AgAlGe2O6 (space group No. 15), Mg replacing Al | r2SCAN with HSE06 band edges (remark: further charges may be stable) | zero phonon line (electron capture at charge 0): 1.73 eV | relaxation energy (electron capture at charge 0): 0.87 eV | mean phonon energy (electron capture at charge 0): 63 meV | lower bound on the Huang Rhys factor (electron capture at charge 0): 13.8 | classical barrier to nonradiative capture (electron capture at charge 0): 0.21 eV | emission peak if radiative (electron capture at charge 0): 0.86 eV
NaCuZr2F11 (space group P-1), (010) surface, ending in CuF2 over F, from the bulk band edges | r2SCAN | ionization energy: 8.20 eV
CaRh2P2 (space group I4/mmm), (001) surface, ending in half a plane of Ca over P | r2SCAN | tensile surface stress averaged over directions: 2.6 N/m
CaYPd4In2(0001) slab (space group No. 187), terminated by a half-occupied layer of Ca over Pd | r2SCAN | surface energy: 1.00 J/m²